Calculated properties

We ran r2SCAN+rVV10 with HSE06 band edges on SrF2 (111) grown on cubic ZrO2 (111) and found that its valence band lineup (SrF2 measured from ZrO2) is -2.51 eV and its conduction band lineup (SrF2 measured from ZrO2) is 1.57 eV.
When Fm-3m MgO(100) on P63mc BeO(10-10) is calculated with r2SCAN+rVV10 with HSE06 band edges, the valence band lineup (MgO measured from BeO) is 0.480 eV and the conduction band lineup (MgO measured from BeO) is -2.42 eV.
We ran r2SCAN+rVV10 with HSE06 band edges on BeO (10-10) grown on SrMg2As2 (10-11) and found that its valence band lineup (BeO measured from SrMg2As2) is -4.51 eV and its conduction band lineup (BeO measured from SrMg2As2) is 3.23 eV.
We ran r2SCAN+rVV10 with HSE06 band edges on Ca2Al2O5 (010) grown on tetragonal GeO2 (100) and found that its valence band lineup (Ca2Al2O5 measured from GeO2) is 1.64 eV and its conduction band lineup (Ca2Al2O5 measured from GeO2) is 3.18 eV.
We ran r2SCAN+rVV10 with HSE06 band edges on rhombohedral Al2O3 (01-12) grown on MgTa2O6 (101) and found that its valence band lineup (Al2O3 measured from MgTa2O6) is -1.67 eV and its conduction band lineup (Al2O3 measured from MgTa2O6) is 2.08 eV.
We ran r2SCAN+rVV10 with HSE06 band edges on P42/mnm GeO2(100) on C2/m Zn2V2O7(110) and found that its valence band lineup (GeO2 measured from Zn2V2O7) is -0.929 eV and its conduction band lineup (GeO2 measured from Zn2V2O7) is -0.631 eV.
When AgScSe2 (10-12) grown on CsCuO (110) is calculated with r2SCAN+rVV10 with HSE06 band edges, the valence band lineup (AgScSe2 measured from CsCuO) is -0.737 eV and the conduction band lineup (AgScSe2 measured from CsCuO) is -1.57 eV.
When P-3m1 CaI2(0001) on Immm Li2PdO2(001) is calculated with r2SCAN+rVV10 with HSE06 band edges, the valence band lineup (CaI2 measured from Li2PdO2) is -1.67 eV and the conduction band lineup (CaI2 measured from Li2PdO2) is -0.642 eV.
When tetragonal GeO2 (110) grown on AlNbO4 (001) is calculated with r2SCAN+rVV10 with HSE06 band edges, the valence band lineup (GeO2 measured from AlNbO4) is -0.0612 eV and the conduction band lineup (GeO2 measured from AlNbO4) is -1.43 eV.
When MgO (100) grown on RbNdS2 (0001) is calculated with r2SCAN+rVV10 with HSE06 band edges (remark: 4f levels left out), the valence band lineup (MgO measured from RbNdS2) is -3.79 eV and the conduction band lineup (MgO measured from RbNdS2) is -0.172 eV.
We ran r2SCAN+rVV10 with HSE06 band edges on SrGeTeO6 (11-22) grown on AgAlTe2 (101) and found that its valence band lineup (SrGeTeO6 measured from AgAlTe2) is -3.20 eV and its conduction band lineup (SrGeTeO6 measured from AgAlTe2) is 0.0833 eV.
When NaF (100) grown on LaBr3 (10-10), coincidence cell 2 is calculated with r2SCAN+rVV10 with HSE06 band edges, the valence band lineup (NaF measured from LaBr3) is -0.655 eV and the conduction band lineup (NaF measured from LaBr3) is 3.78 eV.
We ran r2SCAN+rVV10 with HSE06 band edges on Sr2Ta2O7 (010) grown on MgO (100) and found that its valence band lineup (Sr2Ta2O7 measured from MgO) is -1.52 eV and its conduction band lineup (Sr2Ta2O7 measured from MgO) is -3.86 eV.
When RbI (100) grown on Ba4As2O (001) is calculated with r2SCAN+rVV10 with HSE06 band edges, the valence band lineup (RbI measured from Ba4As2O) is -2.22 eV and the conduction band lineup (RbI measured from Ba4As2O) is 1.25 eV.
When Fm-3m KCl(110) on Immm K2PtS2(011), fit 2 is calculated with r2SCAN+rVV10 with HSE06 band edges, the valence band lineup (KCl measured from K2PtS2) is -3.14 eV and the conduction band lineup (KCl measured from K2PtS2) is 1.05 eV.
We ran r2SCAN+rVV10 with HSE06 band edges on Fd-3m MgAl2O4(110) on P213 ZrOS(110) and found that its valence band lineup (MgAl2O4 measured from ZrOS) is -1.90 eV and its conduction band lineup (MgAl2O4 measured from ZrOS) is 1.89 eV.
When ZnSe (110) grown on Ba2MgWO6 (110) is calculated with r2SCAN+rVV10 with HSE06 band edges, the valence band lineup (ZnSe measured from Ba2MgWO6) is 2.03 eV and the conduction band lineup (ZnSe measured from Ba2MgWO6) is 0.0875 eV.
When Pmc21 ScAlN2(010) [wurtzite (10-10)] on I-42d CuInSe2(110), fit 2 is calculated with r2SCAN+rVV10 with HSE06 band edges, the valence band lineup (ScAlN2 measured from CuInSe2) is -0.969 eV and the conduction band lineup (ScAlN2 measured from CuInSe2) is 2.50 eV.
We ran r2SCAN+rVV10 with HSE06 band edges on Pbam Ca2SnO4(101) on R3m BaTiO3(11-20) and found that its valence band lineup (Ca2SnO4 measured from BaTiO3) is -0.632 eV and its conduction band lineup (Ca2SnO4 measured from BaTiO3) is 0.177 eV.
When AlF3 (10-14) grown on CuInSe2 (110) is calculated with r2SCAN+rVV10 with HSE06 band edges, the valence band lineup (AlF3 measured from CuInSe2) is -6.91 eV and the conduction band lineup (AlF3 measured from CuInSe2) is 3.09 eV.
We ran r2SCAN+rVV10 with HSE06 band edges on Te2SO7 (010) grown on Ca4Al6O13 (100) and found that its valence band lineup (Te2SO7 measured from Ca4Al6O13) is -2.99 eV and its conduction band lineup (Te2SO7 measured from Ca4Al6O13) is -3.76 eV.
We ran r2SCAN+rVV10 with HSE06 band edges on R-3c Cr2O3(0001) on R-3c Ga2O3(0001) and found that its valence band lineup (Cr2O3 measured from Ga2O3) is 1.42 eV and its conduction band lineup (Cr2O3 measured from Ga2O3) is 1.33 eV.
When orthorhombic CaSnO3 (010) grown on BeTe (100), coincidence cell 2 is calculated with r2SCAN+rVV10 with HSE06 band edges, the valence band lineup (CaSnO3 measured from BeTe) is -3.07 eV and the conduction band lineup (CaSnO3 measured from BeTe) is -1.25 eV.
When hexagonal CdS (10-10) grown on InSe (0001) [P6_3/mmc] is calculated with r2SCAN+rVV10 with HSE06 band edges, the valence band lineup (CdS measured from InSe) is -0.413 eV and the conduction band lineup (CdS measured from InSe) is 0.656 eV.
We ran r2SCAN+rVV10 with HSE06 band edges on ScPdSb (100) grown on Ge (100) and found that its valence band lineup (ScPdSb measured from Ge) is 0.0789 eV and its conduction band lineup (ScPdSb measured from Ge) is -0.192 eV.
We ran r2SCAN+rVV10 with HSE06 band edges on Immm RbO(011) on R-3m Bi2Te2S(0001) and found that its valence band lineup (RbO measured from Bi2Te2S) is 0.347 eV and its conduction band lineup (RbO measured from Bi2Te2S) is 3.61 eV.
We ran r2SCAN+rVV10 with HSE06 band edges on MgCl2 (0001) grown on CaMg2N2 (0001) and found that its valence band lineup (MgCl2 measured from CaMg2N2) is -5.99 eV and its conduction band lineup (MgCl2 measured from CaMg2N2) is -2.29 eV.
We ran r2SCAN+rVV10 with HSE06 band edges on CuCl (100) grown on AlGaN2 (100) [wurtzite (11-20)] and found that its valence band lineup (CuCl measured from AlGaN2) is 0.569 eV and its conduction band lineup (CuCl measured from AlGaN2) is -1.46 eV.
We ran r2SCAN+rVV10 with HSE06 band edges on CaS (100) grown on PtP2 (100) and found that its valence band lineup (CaS measured from PtP2) is -0.493 eV and its conduction band lineup (CaS measured from PtP2) is 1.15 eV.
We ran r2SCAN+rVV10 with HSE06 band edges on C2/c SrGeO3(11-1) on Cmc21 K2S3(010) and found that its valence band lineup (SrGeO3 measured from K2S3) is -2.76 eV and its conduction band lineup (SrGeO3 measured from K2S3) is 0.139 eV.
When hexagonal MoTe2 (0001) grown on V2O5 (001) is calculated with r2SCAN+rVV10 with HSE06 band edges, the valence band lineup (MoTe2 measured from V2O5) is 2.15 eV and the conduction band lineup (MoTe2 measured from V2O5) is 0.525 eV.
When RbCl (100) grown on Cu2CdGeS4 (110) is calculated with r2SCAN+rVV10 with HSE06 band edges, the valence band lineup (RbCl measured from Cu2CdGeS4) is -2.45 eV and the conduction band lineup (RbCl measured from Cu2CdGeS4) is 2.15 eV.